HfPtCu in #63
functional: r2SCAN
calculated band gap: 0.00 eV

Au2IBr in P-421m
functional: HSE06
calculated band gap: 2.41 eV

TaCCl in Pmmn
functional: r2SCAN+rVV10
calculated band gap: 0.00 eV

Mn3Ta6O11 in #164
functional: r2SCAN
calculated band gap: 0.75 eV

Ba4CdZnP4 in P21
functional: DD-RSH-CAM with spin-orbit coupling
calculated band gap: 1.41 eV

CsLa3O5 in #160
functional: r2SCAN+rVV10
calculated band gap: 3.19 eV

FeS2O6F2 in #5
functional: r2SCAN+U
calculated band gap: 3.50 eV

ScNi2As2 in #139
functional: r2SCAN
calculated band gap: 0.00 eV

LiNbS2 in #194
functional: HSE06+D3
calculated band gap: 1.12 eV

MoNi2P3 in #187
functional: r2SCAN
calculated band gap: 0.00 eV

Cs3AuSn4 in P-4m2
functional: HSE06
calculated band gap: 0.79 eV

Hf2TeO6 in C2/c
functional: r2SCAN+rVV10
calculated band gap: 2.87 eV